Computed values

r2SCAN predicts that the (111) face of TiTa3N4 (Pm-3m) (terminated by 4 N over TiTa3 and, on the other side, terminated by TiTa3 over 4 N) has an average surface energy of 2.13 J/m² and a mean tensile surface stress averaged over in-plane directions of 1.1 N/m.
r2SCAN+rVV10 predicts that the (001) surface of SrRhPdBi2 (P21/m) (ending in Sr over Bi and, on the other side, ending in Pd over 2 Bi) has an average surface energy of 0.98 J/m² and a mean tensile surface stress averaged over in-plane directions of -0.2 N/m.
r2SCAN gives the (10-11) surface of Y3Ag2Al7 (R-3m) (ending in Y over Al and, on the other side, ending in Ag over 2 Al) an average surface energy of 1.34 J/m² and a mean tensile surface stress averaged over in-plane directions of 1.3 N/m.
r2SCAN predicts that the (101) face of LaMnIrSi2 (I-4m2) (terminated by Mn over Si and, on the other side, terminated by La over Ir) has an average surface energy of 1.61 J/m² and a mean tensile surface stress averaged over in-plane directions of 1.0 N/m.